First-principles data

compound; space group; theory; result
EuCsS2; No. 166; r²SCAN+rVV10; "site-projected magnetic moment of Eu 6.32 Bohr magnetons; site-projected magnetic moment of S -0.18 Bohr magnetons"
IrFe2Si; No. 216; r²SCAN; "Im ε_inter at ħω = 0.5 eV 22; Im ε_inter at ħω = 0.75 eV 14; Im ε_inter at ħω = 1 eV 13; Im ε_inter at ħω = 1.25 eV 24; Im ε_inter at ħω = 1.5 eV 20; Im ε_inter at ħω = 2 eV 35"